Simulation summary

- SOF2 [Pmn2_1, No. 31]: HSE06 calculated bandgap 6.7 eV
- WTe3O12 [R-3, No. 148], temperature: 300, mass of: W, mass: 127.6: Boltzmann equation in PET-MAD, on a structure that the potential relaxed and DFT didn't, with W's mass set to 127.6 orientationally averaged κph at T = 300 K from the BTE with a machine-learned force field and an artificial mass for one element 31.98 W/m-K, κL along the highest-κL direction with one element's mass modified (BTE, MLIP, 300 K) 38.26 W/m-K, lowest directional κL at 300 K from the phonon Boltzmann transport equation using a machine-learning interatomic potential, with one element's mass modified 28.84 W/m-K, ratio of κph along the most conductive direction to that along the least conductive at 300 K with one element assigned a different mass (Boltzmann transport, ML force field) 1.33, average isotopically pure lattice thermal conductivity at 300 K (BTE, machine-learning potential, atomic mass of one element changed) 32.59 W/m-K, average phonon linewidth-to-frequency ratio at 300 K from the Boltzmann transport equation using a machine-learned potential with the mass of one element altered 1.10 %
- LiNbO3-type SnZnO3 [R3c, No. 161], temperature: 300, bands: hse06, carriers: electrons, doping: 19: r²SCAN's bands fitted to HSE06's (with spin-orbit coupling) HSE06+SOC band gap of the bands used 3.14 eV
- MoReSi2 [P21], (021) surface: r²SCAN E_surf 2.5 J m⁻²
- Y3Ga3Al2O12 [Ia-3d]: r²SCAN energy released on reaction with ice 0.05 eV per molecule, first-step gravimetric water uptake from ice, relative to the starting solid 25.0 %
- BeCu2GeS4 [I-4, No. 82]: r²SCAN mean atomic volume 17 Å^3/atom
- Re8OsPt [P21/m]: a learned potential, on a structure that the potential relaxed and DFT didn't V_MLIP (MLIP-relaxed geometry, not DFT-relaxed) 14.52 Å^3/atom, energy of formation ΔEf from a machine-learned interatomic potential at the geometry optimized with that potential rather than DFT -0.107 eV per atom, MLIP energy above competing phases (MLIP-relaxed structure, no DFT relaxation) 10 meV per atom
- AgFePtO4 [P2/m]: r²SCAN+U site magnetic moment (max.) 4.00 Bohr magnetons, magnetic polarization J 0.00 T, energy advantage of parallel spin alignment over the best alternative arrangement -8 meV per magnetic atom
- MnCoCa2N2 [P4_2/mnm, No. 136]: r²SCAN crystallographic density Dx 3.99 g/cm3, formation energy with respect to competing phases 96 meV per atom, cohesive energy Ec 4.35 eV per atom, density of states at the Fermi level 0.25 per eV per atom
- WY2N4 [Pnma, No. 62]: r²SCAN crystallographic density Dx 6.42 g/cm3, formation energy with respect to competing phases -71 meV per atom, cohesive energy Ec 6.55 eV per atom
- Al6Hf5C9 [R-3m, No. 166]: r²SCAN mean atomic volume 12 Å^3/atom
- In4AsSe [P-3m1]: r²SCAN+rVV10 heat of formation -0.3 eV per atom